Simulation summary

compound; symmetry; case; theory; result
germanium carbide; P3m1; -; PBEsol; bulk modulus 186 GPa
ordered Ga0.4Al0.6P0.2Sb0.8; R3m; -1% (0001) biaxial strain; LDA; volume 26.3 Å³ per atom
Mg4VN4; P-43m; +2.4% biaxial strain in the (001) plane; LDA; net moment 0.11 μB per atom
Tm2Fe2CoGa9; Cmcm; -; PBE; "lattice constant a 12.74 Å; lattice constant b 7.328 Å; lattice constant c 9.480 Å"